HSE06 run on polar orthorhombic HfO2 (space group Pca2_1), pair made of Mg at the Hf position and Mg at the Hf position, charge -1, spin 1/2, about C1 symmetry, nucleus: Hf with 7 O at 2.06 to 2.28 Å, 4.14 Å from the atom with the most spin (remark: this charge is never the stable one; the electron may be partly the host's own) finished: net spin on the atom (in its Voronoi cell) = 0.000 electrons
PBEsol on HSE06 geometries run on zircon-type ZrSiO4, pair made of P at the Si position and N at the O position, charge +1, spin 1/2, about Cs symmetry, nucleus: P with 3 O at 1.54 Å and 1 N at 1.63 Å, part of the defect, 1.63 Å from the atom with the most spin finished: net spin on the atom (in its Voronoi cell) = 0.012 electrons
HSE06 run on 4H-SiC (space group P6_3mc), Ir at the Si position, 4H polytype, charge 0, spin 1/2, on the hexagonal site of Si, about Cs symmetry, nucleus: Si with 4 C at 1.88 to 1.90 Å, 3.1 Å from the atom with the most spin, mean of 2 alike finished: net spin on the atom (in its Voronoi cell) = 0.007 electrons, net s spin on the atom (in its PAW sphere) = 0.001 electrons, net p spin on the atom (in its PAW sphere) = 0.002 electrons
DD-PBE0 on HSE06 geometries run on monoclinic ZrO2 (space group P21/c), C on O's site next to N on O's site, charge 0, spin 1/2, on the O site with 4 Zr at a mean 2.21 Å and the O site with 3 Zr at a mean 2.09 Å, about C1 symmetry, nucleus: Zr with 5 O at 2.05 to 2.20 Å, 1 N at 2.11 Å and 1 C at 2.17 Å, 2.11 Å from the atom with the most spin (remark: this charge is never the stable one) finished: net spin on the atom (in its Voronoi cell) = 0.000 electrons
DD-PBE0 on HSE06 geometries run on diamond cubic Si, pair made of a substitutional Se impurity and a substitutional Sb impurity, charge 0, spin 1/2, about C3v symmetry, nucleus: Si with 4 Si at 2.36 Å, 3.67 Å from the atom with the most spin, mean of 6 alike (remark: probably depends on the cell's size) finished: net spin on the atom (in its Voronoi cell) = 0.012 electrons
r²SCAN on HSE06 geometries run on wurtzite AlN (space group P63mc), C on N's site next to Sc on Al's site, charge 0, spin 1/2, about C3v symmetry, nucleus: Sc with 3 N at 2.04 to 2.05 Å and 1 C at 2.12 Å, part of the defect, 2.12 Å from the atom with the most spin finished: net spin on the atom (in its Voronoi cell) = 0.141 electrons
DD-PBE0 on HSE06 geometries run on θ-Al2O3, pair made of H in an interstitial position and Mg at the Al position, charge -1, spin 1/2, on the Al site with 6 O at a mean 1.93 Å, about C1 symmetry, nucleus: Al with 4 O at 1.77 to 1.79 Å and 1 H at 1.99 Å, 1.99 Å from the atom with the most spin (remark: this charge is never the stable one) finished: net spin on the atom (in its Voronoi cell) = 0.036 electrons
DD-PBE0 on HSE06 geometries run on zinc-blende InP (space group F-43m), Cd on In's site next to Cd on In's site, charge -1, spin 1/2, about C2v symmetry, nucleus: In with 4 P at 2.52 to 2.57 Å, 2.52 Å from the atom with the most spin, mean of 2 alike (remark: probably depends on the cell's size) finished: net spin on the atom (in its Voronoi cell) = -0.002 electrons
PBEsol on HSE06 geometries run on HfZrO4 (space group Pc), pair made of H in an interstitial position and Mg at the Hf position, polar orthorhombic phase, Hf and Zr in alternate (001) planes, charge 0, spin 1/2, about C1 symmetry, nucleus: Hf with 7 O at 2.02 to 2.27 Å, 2.27 Å from the atom with the most spin (remark: this charge is never the stable one) finished: net spin on the atom (in its Voronoi cell) = -0.009 electrons
r²SCAN on HSE06 geometries run on zircon-type HfSiO4, pair made of Al at the Si position and Al at the Si position, charge -1, spin 1/2, about Cs symmetry, nucleus: Al with 4 O at 1.70 to 1.81 Å, part of the defect, 1.81 Å from the atom with the most spin (remark: this charge is never the stable one) finished: net spin on the atom (in its Voronoi cell) = -0.008 electrons